DFT results

ordered Sn0.8Ge0.2Se (I4, #79) by MACE-MPA-0 (machine-learned potential) -> volume 26.9 A^3/atom
N4Nb2TaTi (P4mm, #99), neutral N-site vacancy (V_N) (next to 1 Nb, 1 Ta and 4 Ti), 32-atom simulation cell by r2SCAN meta-GGA -> mean outward displacement of first-shell atoms from the defect site 0.016 Å, maximum change in position of a host atom 0.053 Å